First-principles data

| compound | symmetry | system | method | remark | result |
|---|---|---|---|---|---|
| Ti-doped orthorhombic Pbcn HfO2 with 6.25% of cation sites doped | - | Hf30Ti2O64 SQS supercell, one configuration, matched to the polar phase's (001) plane at -3% biaxial strain, own lowest-energy orientation | HSE06 on r²SCAN+rVV10 geometries | not checked against measurements | calculated band-gap energy (counting any defect levels) 5.3 eV |
| clean Pt(111) | - | reaction RuCpEt(CO)2 → C9H9O2Ru* + H* (by C-H scission; RuCpEt(CO)2 = dicarbonyl(cyclopentadienyl)(ethyl)ruthenium), 1.07 nm² supercell | optB88-vdW//r²SCAN+rVV10 | r2SCAN+rVV10 missed its lab check on barriers; its electronic state is in doubt | surface reaction barrier starting from the adsorbed state 0.76 eV; transition-state energy relative to the separated reactants -1.41 eV |
| amorphous SiCN:H with a hydrogen content of 39 at.% (simulation cell Si36N22C28H54) | - | reaction Si-C + NH3 → Si-NH2 + H-C of one molecule with one Si-C bond, at one 1.85 Å bond picked as typical, with the attacked Si bonded to 1 H, 1 N and 2 C, and the leaving C to 1 H and 3 Si at angles of 106°, 110° and 116° to the bond, before the molecule comes | r²SCAN+rVV10 | the glass is a bond-switching model | atoms-in-molecules (AIM) charge on the Si undergoing attack 2.83 e; Bader charge of the leaving carbon -2.12 e |
| tetragonal (P42/nmc) Hf0.5Zr0.5O2 with Sc on 6.25% of the cation sites and compensating vacancies on 1.56% of the O sites | - | clamped to the polar phase's (111) plane at -1% biaxial strain, in its own lowest orientation, one quasi-random Hf15Zr15Sc2O63 cell | r²SCAN+rVV10 | - | Born effective charge Z* of Sc (average) 3.94 e; Born effective charge Z* of Hf (average) 5.27 e; Born effective charge Z* of Zr (average) 5.38 e; Born effective charge Z* of O (average) -2.66 e |
| non-crystalline Al2O3 carrying 7.2 fluorine atoms per nm² of surface | - | Al atom (bonded to 2 C, and to F of the surface) of intact adsorbed AlMe3, 0.90 nm⁻² coverage | r²SCAN ΔSCF on r²SCAN+rVV10 geometries | its lab check passed, but had no case like this; one small patch, and a learned potential made the glass; the surface is metastable, as it has a lower form; partly dissociated, with a bond stretched by over 18%; its calibration, in a metal, may not carry over; at best metastable, as a reacted form is lower; a bond of the surface opens | Al 2p3/2 binding energy (referenced to the vacuum level of the adsorbate-free surface, calibrated to one measured line) 80.66 eV |
| clean monoclinic HfO2(-111) surface | - | one impact of a neutral 5 eV F atom, incident along the normal, aimed at a point 0.1 Å from the highest Hf atom, on a line that passes 1.69 Å from O at the top and 0.10 Å from Hf 0.9 Å below the top, slab at 0 K | r²SCAN molecular dynamics | not checked against measurements; one trajectory, not a mean | final count N_broken of broken slab bonds 0.00 |
| the reaction H2* + Cl* → HCl* + H* on Si-terminated Mo3Si(110) | - | - | harmonic transition-state theory on RPBE//rev-vdW-DF2 | - | 200 °C forward rate constant per site at unit coverages, log10(k/s⁻¹) 3.2; 300 °C forward rate constant per site at unit coverages, log10(k/s⁻¹) 5.1; 400 °C forward rate constant per site at unit coverages, log10(k/s⁻¹) 6.5; log10(k_rev/s⁻¹) at 300 °C, per site at unit coverages 13.1 |
| gas-phase reaction InCl2(dmp) → InCl2 + dmp | - | dmp: 3-dimethylaminopropyl | a collision-limit estimate on ωB97M(2)//PBE0-D3(BJ) | not checked against measurements | upper limit of log10 k∞ (k∞ in s⁻¹) at 200 °C -18.4; upper limit of log10 k∞ (k∞ in s⁻¹) at 300 °C -11.6; upper limit of log10 k∞ (k∞ in s⁻¹) at 400 °C -6.7 |
| molybdenum phosphide | P-6m2, No. 187 | suspended 0.96 nm diameter [0001]-oriented nanowire, 16 atoms/cell, cell formula Mo8P8 | PBEsol on rescaled r²SCAN geometries | functionals differ widely on its moments | maximum magnetic moment per atomic site 0.38 Bohr magnetons; algebraically smallest magnetic moment on any atom (largest moment defined as positive) -0.36 Bohr magnetons; net magnetic moment per 16-atom cell (sum of atomic moments) 0.05 Bohr magnetons |
| rutile TiO2 with 2 Y_Ti and 1 V_O per 8-f.u. cell | - | lowest-energy ordering sampled, (001) thin film, biaxial misfit strain of +2%, Imm2 structure, undistorted rutile axes labeled so that a ≤ b, clamped single domain at 0 K | r²SCAN+rVV10 with PBEsol's Born charges and ε∞ | this method missed its lab check; undoped rutile TiO2 comes out much too soft | average static dielectric constant 37.0; zero-frequency dielectric constant for E ⊥ film plane 39.3; static ε_r (E ∥ a) 35.9; static relative permittivity along the b axis 35.9; static ε_r along c 39.3 |
| non-crystalline In–Ga–Zn oxide with [In]:[Ga]:[Zn] = 10:1:1 | - | O atom (bonded to 3 In and 1 Zn; 2.79 Å from the defect) at interstitial H (charge -1; as H on metal; nearest metals In at 1.9 Å, In at 1.9 Å, In at 2.4 Å, Zn at 2.7 Å and In at 3.0 Å) | HSE06 on r²SCAN geometries | such values missed their lab check; a learned potential made the glass; usually not the lowest form at this charge | electric quadrupole coupling constant C_Q of the O-17 nucleus 1.67 MHz |
| amorphous Si3N4 film surface with NH2 and NH site densities of 4.3 and 4.3 nm⁻², respectively | - | bis(cyclopentadienyl)ruthenium adsorbed, surface cell area 1.16 nm², p = 10 Pa | transition-state theory on HSE06-D3(BJ)//r²SCAN+rVV10 | not checked against measurements; one patch of a glass that a learned potential made; the slab has a lower form | base-10 logarithm of the equilibrium fractional coverage of the intact adsorbate at 250 °C, without reactions -4.9 |